| crystal | space group | system | method | remark | result | lab value |
|---|---|---|---|---|---|---|
| cobalt pentlandite (Co9S8) | - | under uniaxial strain of -3% in the [001] direction, other dimensions fixed | LDA | - | density of states within about 0.4 eV of the Fermi level 0.357 states/eV per atom; energy relative to the unstrained cell 11.56 meV/atom; uniaxial stress, positive in tension -10.15 GPa | - |
| Zr6AlSiC4 | #187 | lattice fixed to that of Ti6AlSiC4 | PBEsol | - | density of states within about 0.4 eV of the Fermi level 0.331 states/eV per atom | - |
| vaesite (nickel disulphide) | - | - | LAK | - | density of states within about 0.4 eV of the Fermi level 0.770 states/eV per atom | - |
| Mn3SnN | #166 | at p = 12 GPa | PBE | - | density of states within about 0.4 eV of the Fermi level 0.835 states/eV per atom; largest spin moment on one atom 1.421 μB | Mn3SnN (T1 tetragonal (c/a > 1)) at ambient pressure: ordered moment = 3.5 μB (for Mn, Mn(III) site, approximate, preliminary data, neutron diffraction) |
| In2Al4N3As3 | Cm | - | PBEsol | - | density of states within about 0.4 eV of the Fermi level 0.049 states/eV per atom | - |
| Cr2MoO9 | #65 | - | PBEsol | - | density of states within about 0.4 eV of the Fermi level 0.321 states/eV per atom | - |
| Mo3ReS8 | #187 | ε_[1-100] = -4.5%, uniaxial | GFN1-xTB (tight binding) | doubtful: it relaxed to a cell whose proportions differ from the given one's by over 8% | density of states within about 0.4 eV of the Fermi level 0.207 states/eV per atom; energy relative to the unstrained cell 13.27 meV/atom; uniaxial stress, positive in tension -5.472 GPa | - |
| In4B4As3Sb5 | #25 | ε_[100] = +0.75%, uniaxial | r2SCAN | - | density of states within about 0.4 eV of the Fermi level 0.144 states/eV per atom; energy relative to the unstrained cell 0.291 meV/atom; uniaxial stress, positive in tension 0.559 GPa | - |
| AlCu | #166 | - | PBE | - | density of states within about 0.4 eV of the Fermi level 0.328 states/eV per atom | - |
| Mn5Si3 | #193 | under uniaxial strain of +2% in the [11-20] direction, other dimensions fixed | RPBE | - | density of states within about 0.4 eV of the Fermi level 1.179 states/eV per atom | - |
| Ti3C2Ge MAX phase | - | - | WC | - | density of states within about 0.4 eV of the Fermi level 0.308 states/eV per atom | - |
| siderite (iron(II) carbonate) | #167 | alternating spin-up and spin-down (0001) planes | PBEsol | - | density of states within about 0.4 eV of the Fermi level 0.740 states/eV per atom; largest spin moment on one atom 3.331 μB; energy relative to the ferromagnetic start 27.10 meV per Fe atom | FeCO3 (calcite type, R-3c): ordered moment = 5 μB (for Fe, neutron diffraction) |
| TiNbAs2Cl2 | #10 | - | LDA | - | density of states within about 0.4 eV of the Fermi level 0.514 states/eV per atom | - |
| CoNi3Si2 | #11 | +1.2% (001) biaxial strain | PBE | - | density of states within about 0.4 eV of the Fermi level 0.522 states/eV per atom | - |
| SnTiSe4 | #164 | - | PBE+D3(BJ) | - | density of states within about 0.4 eV of the Fermi level 0.270 states/eV per atom | - |
| CuMnSb | #119 | +1% (100) biaxial strain | PBE | doubtful: the average over energy may be far from the value at the Fermi level itself, and can even change the other way | density of states within about 0.4 eV of the Fermi level 0.367 states/eV per atom | - |
| LaPt2B | #180 | +4.5% (0001) biaxial strain | PBE | - | density of states within about 0.4 eV of the Fermi level 0.387 states/eV per atom; energy relative to the unstrained cell 28.20 meV/atom; mean in-plane stress, positive in tension 5.116 GPa | - |
| Fe3CoNi8 | P2/m | +2.25% uniaxial strain along [001] | PBE | - | density of states within about 0.4 eV of the Fermi level 0.829 states/eV per atom; spin polarisation near the Fermi level -56.37 %; largest spin moment on one atom 2.902 μB; energy relative to the unstrained cell 3.527 meV/atom; uniaxial stress, positive in tension 4.481 GPa | - |
| Ta6NbC7 | #71 | +1% (001) biaxial strain | LDA | - | density of states within about 0.4 eV of the Fermi level 0.328 states/eV per atom | - |
| orthorhombic tungsten hemicarbide | - | - | PBE | - | density of states within about 0.4 eV of the Fermi level 0.492 states/eV per atom | - |
| Zr4Al3C6 | #194 | ε_[0001] = +3%, uniaxial | MS2 | - | density of states within about 0.4 eV of the Fermi level 0.094 states/eV per atom | - |
| Bi2Se | P-3m1 | +3% biaxial strain in the (10-10) plane, other dimensions held | r2SCAN | doubtful | density of states within about 0.4 eV of the Fermi level 0.461 states/eV per atom; energy relative to the unstrained cell 12.49 meV/atom | - |
| ordered Zr0.25Ti0.75Se1.25Te0.75 | #156 | - | rev-vdW-DF2 | doubtful: the average over energy may be far from the value at the Fermi level itself, and can even change the other way | density of states within about 0.4 eV of the Fermi level 0.397 states/eV per atom | - |
| cementite (triiron carbide) | #62 | ε_[001] = -2%, uniaxial | PBE | - | density of states within about 0.4 eV of the Fermi level 0.860 states/eV per atom; spin polarisation near the Fermi level -17.55 %; largest spin moment on one atom 2.003 μB; energy relative to the unstrained cell 2.787 meV/atom; uniaxial stress, positive in tension -4.104 GPa | - |